DFT results

MACE-MPA-0 (machine-learned potential) predicts that neutral antisite Al on the As sublattice (site 1 of 5) in Ga4Al4P3As5 (Pm, monoclinic) (32-atom cell, μ_i = μ_i(pure element)) has a formation enthalpy of 2.25 eV.